Computed values

CoTeS in P3m1 was studied in r2SCAN+rVV10, where its ε″ (interband, 3 eV) equals 11 and its ε″ (interband, 5 eV) equals 5.6.
La2AuZn5 in Cmcm was studied in DFT-r2SCAN, where its ε″ (interband, 0.5 eV) equals 81, its ε″ (interband, 0.75 eV) equals 73, its ε″ (interband, 1 eV) equals 51, its ε″ (interband, 1.25 eV) equals 36, its ε″ (interband, 1.5 eV) equals 25 and its ε″ (interband, 2 eV) equals 17.
Within DFT-r2SCAN, Ba3Sc2O7 in I4/mmm is found to have an ε″ (interband, 0.5 eV) of 14, an ε″ (interband, 0.75 eV) of 5.2, an ε″ (interband, 1 eV) of 5.7, an ε″ (interband, 1.25 eV) of 1.9, an ε″ (interband, 1.5 eV) of 1.4 and an ε″ (interband, 2 eV) of 0.81.
Nb3Ru4Zn in I4/mmm was studied in DFT-r2SCAN, where its ε″ (interband, 0.5 eV) equals 73, its ε″ (interband, 0.75 eV) equals 40, its ε″ (interband, 1 eV) equals 31, its ε″ (interband, 1.25 eV) equals 31, its ε″ (interband, 1.5 eV) equals 33 and its ε″ (interband, 2 eV) equals 38.
Ca8MgPd2 in C2/m was studied in DFT-r2SCAN, where its ε″ (interband, 3 eV) equals 3.1 and its ε″ (interband, 5 eV) equals 3.0.
ScFe2C2 in Fddd was studied in DFT-r2SCAN, where its ε″ (interband, 3 eV) equals 12 and its ε″ (interband, 5 eV) equals 11.
Within DFT-r2SCAN, CaRhSn in P4/nmm is found to have an ε″ (interband, 3 eV) of 9.6 and an ε″ (interband, 5 eV) of 4.3.
LaNiRhSbP in P4/nmm was studied in DFT-r2SCAN, where its ε″ (interband, 0.5 eV) equals 39, its ε″ (interband, 0.75 eV) equals 35, its ε″ (interband, 1 eV) equals 43, its ε″ (interband, 1.25 eV) equals 26, its ε″ (interband, 1.5 eV) equals 20 and its ε″ (interband, 2 eV) equals 19.